Computed values

r2SCAN+U run on V5W3O20 (P-1) finished: V/N = 12.7 A^3/atom
DFT-r2SCAN run on La2GeB2O8 (Pbcn) finished: V/N = 11.8 A^3/atom
DFT-r2SCAN run on Zn2Ga4Al3 (P3m1) finished: V/N = 16.6 A^3/atom
DFT-r2SCAN run on La2AuGe3 (Fmmm) finished: V/N = 23.8 A^3/atom
r2SCAN+rVV10 run on KLi2ScI6 (R3) finished: V/N = 35.2 A^3/atom
DFT-r2SCAN run on MgZn2Ga5 (Immm) finished: V/N = 17.9 A^3/atom
DFT-r2SCAN run on NbFeIr2 (P4/mmm) finished: V/N = 14.4 A^3/atom
DFT-r2SCAN run on Fe4Al3 (I4/mmm) finished: V/N = 12.7 A^3/atom